Calculated properties

The model's 7 C atoms bonded to three Si and one H in the 4H-SiC in a stack of SiO2 on the polar planes of SiC (4H polytype, model 2) was studied in PBEsol on HSE06 geometries (remark: atoms' shifts narrowly missed their lab check; one small model of the interface), where its mean initial-state C 1s binding-energy shift (relative to the mean line inside the 4H-SiC) equals -0.08 eV, its lowest initial-state C 1s binding-energy shift (relative to the mean line inside the 4H-SiC) equals -0.22 eV and its highest initial-state C 1s binding-energy shift (relative to the mean line inside the 4H-SiC) equals 0.50 eV.